Simulation summary

Calculations on gaseous Fe(tBu-dad)2 (from the crystal with space group Pnma, 4 formula units per primitive cell) with rev-vdW-DF2 yield a dipole moment of 0.24 D and a mean Fe-N bond length of 1.883 Å.

With RPBE//rev-vdW-DF2, we obtain for the reaction Hf(CH3O)(MeCp)2(CH3)(NH)* → Hf(CH3O)(MeCp)2(NH)* + CH3* on Hf/N-terminated HfN(100) an activation barrier from the adsorbed reactant of 0.61 eV.

Calculations on Al–N bond cleavage in AlF2(H2O)-NHAl(OH)2(H2O) (a cluster model of AlN) by F⁻ in aqueous solution (3 additional explicit water molecules, 1 M etchant, pathway in which the metal first binds the incoming group) with ωB97M-V/C-PCM//B3LYP-D4 (remark: this method missed its lab check; the metal has fewer neighbors than in many solids, so may react far more easily than its film; the metal may hold too few waters; ωB97M-V's barriers on metals are below measured ones; forms with a further bridge, which can be much lower, were left out) yield a Gibbs energy barrier at 25 °C (largest rise from the reactants or any minimum reached first) of 47.6 kJ/mol and a log10 of the Eyring rate per bond in s⁻¹ (25 °C, 1 mol/L of etchant) of 4.4.

Calculations on an O atom (bonded to 3 Ga; 2.70 Å from the defect) at an O vacancy (charge 0; the missing O was bonded to 3 Ga; nearest metals Ga at 1.6 Å, Ga at 1.7 Å, Ga at 1.8 Å, Ga at 3.2 Å and Ga at 3.4 Å) in Ga2O3 (amorphous) with LAK on r²SCAN geometries (remark: such values missed their lab check; a learned potential made the glass) yield a quadrupole coupling C_Q of ¹⁷O of 5.78 MHz.

With r²SCAN+rVV10, we obtain for the band of the bend of NH bonded to Hf and N (the lower in wavenumber of 2 such; one mode per cell) at the reacting site after the step O-HfCl3* + Me2NNH2 → O-HfCl2(NHNMe2)* + HCl (earlier: HfCl4 binds at O-H and loses Cl as HCl) on Q³ α-cristobalite SiO2(101) surface (4.9 SiOH nm⁻²) (cell area 1.6 nm²) (remark: not checked against measurements; the product may have lower forms; less sure, as it couples to atoms that were held) an infrared intensity (per cell, field normal to the surface) of 38 km/mol.

With rev-vdW-DF2, we obtain for the band of the Ta-O stretch of OH bonded to Ta (the lower in wavenumber of 2 such; one mode per cell) on amorphous Ta2O5 with 4.7 OH per nm² (1.3 nm² cell) (remark: not checked against measurements; one small patch, and a learned potential made the glass; less sure, as it couples to atoms that were held) an infrared intensity (per cell, field normal to the surface) of 24 km/mol.

Calculations on a complex of H at an interstitial site and an Al monovacancy in rhombohedral LaAlO3 (charge -2, atom: O with 1 Al at 1.81 Å and 4 La at 2.39 to 2.77 Å, 2.0 Å from the defect) with r2SCAN yield a Bader charge of O (ground state) of -1.46 e and a change in the Bader charge of O (from the perfect crystal) of 0.09 e.

Calculations on the (20-25)[1-210] symmetric tilt grain boundary in hcp Hf with r2SCAN (remark: a lower structure may exist) yield a shortest Hf-Hf distance of 2.95 Å.

With HSE06 on r²SCAN geometries, we obtain for a Ga atom (bonded to 5 O; 2.05 Å from the defect) at an O vacancy (charge 0; the missing O was bonded to 3 Ga and 1 Zn; nearest metals Ga at 1.6 Å, Ga at 1.8 Å, Ga at 2.1 Å, Zn at 2.7 Å and Ga at 3.5 Å) in non-crystalline Ga-Zn oxide of metal composition Ga:Zn = 5:1 (remark: such values missed their lab check; a learned potential made the glass) a quadrupole coupling C_Q of ⁷¹Ga of -14.0 MHz.

With optB88-vdW//rev-vdW-DF2, we obtain for atomic C adsorbed on Al-terminated γ-TiAl(110) precovered with 13.9 N per nm² (surface cell area 1.37 nm²) (remark: the same calculation in rev-vdW-DF2 missed its lab check on clean surfaces; the surface itself rearranges; the layer rearranges into a higher form than its reference, and a lower one may exist; the layer has a lower arrangement that the search missed; may include a further rebuilding of the surface) a formation energy (against CH4(g) and H2(g)) of 0.46 eV and a change in adsorption energy from the clean surface (positive if weaker) of -0.72 eV.

With HSE06, we obtain for a complex of Cr at an interstitial site and a Ga substitutional in diamond cubic Si [Fd-3m] (charge 0, spin 5/2, about C3v symmetry, nucleus: Si with 4 Si at 2.35 to 2.36 Å, 4.55 Å from the atom with the most spin, mean of 3 alike) a net spin on the atom (in its Voronoi cell) of 0.008 electrons, a net s spin on the atom (in its PAW sphere) of 0.001 electrons, a net p spin on the atom (in its PAW sphere) of 0.001 electrons and a net d spin on the atom (in its PAW sphere) of 0.001 electrons.

Calculations on a complex of H at an interstitial site and an O monovacancy in HfZrO4 [Pc] (O site, 2 Hf + 1 Zr neighbours at a mean 2.11 Å, net moment 1 μB at charge +2 and 0 μB at charge +1, metastable form at charge +1) with HSE06 (remark: one charge is never the lowest (negative U); the pair isn't bound at some charges) yield a mass-weighted displacement ΔQ between the charge states (+2/+1) of 2.92 amu^½ Å and a largest displacement of an atom between the charge states (+2/+1) of 0.13 Å.

Calculations on the aqueous cleavage of the Si-O bond of Si(OH)3-OGe(OH)3 (a cluster model of SiGe's oxide) by F⁻ with NH4⁺ (3 further explicit waters, etchant at 1 mol/L, its parts already together, associative path) with LC-ωPBE-D3(BJ)/SMD//B3LYP-D4 (remark: this method missed its lab check) yield a Gibbs energy barrier at 25 °C (largest rise from the reactants or any minimum reached first) of 48.3 kJ/mol and a log10 of the Eyring rate per bond in s⁻¹ (25 °C, 1 mol/L of preassociated etchant) of 4.3.

Calculations on a complex of Ca replacing Ga and B replacing Ga in wurtzite GaN (charge -1, Cs symmetry, local vibrational mode: the 5th highest of 8 found about its light atoms, mostly of atoms other than the defect's B, in a phonon gap) with r2SCAN (remark: its lab check passed, but had no case like this; the structure may be metastable in r2SCAN) yield a harmonic wavenumber of 524 cm-1 and a harmonic wavenumber (¹⁵N in place of ¹⁴N at an N 1.46 Å from the defect's B) of 515 cm-1.

Calculations on the gas-phase abstraction RhH(CO)4 + O → Rh(CO)4 + OH with transition-state theory with Eckart tunneling on CCSD(T)//ωB97X-D3(BJ) (remark: not checked against measurements; a lower saddle may exist; overstated, as the saddle lies below the reactants; its basis overbinds saddles with such heavy atoms, so the barrier is probably too low) yield a log10 of the rate constant in cm³ molecule⁻¹ s⁻¹ (100 °C, high-pressure limit) of -11.3, a log10 of the rate constant in cm³ molecule⁻¹ s⁻¹ (200 °C, high-pressure limit) of -11.3, a log10 of the rate constant in cm³ molecule⁻¹ s⁻¹ (300 °C, high-pressure limit) of -11.2 and a log10 of the rate constant in cm³ molecule⁻¹ s⁻¹ (400 °C, high-pressure limit) of -11.2.

With HSE06 ΔSCF on r²SCAN+rVV10 geometries, we obtain for a C atom (in C9H17N2Zr; bonded to 3 H and N; one of 4 alike) of reacted ZrCp(NMe2)3 (split into C9H17N2Zr (on Al and N) and C2H6N (on Al)) on pristine AlN(10-10) (adsorbate coverage of 0.59 per nm²) (remark: its lab check passed, but had no case like this; other products may be lower) a core-level C 1s binding energy (from the vacuum level of the adsorbate-free surface, calibrated to one measured line) of 290.52 eV.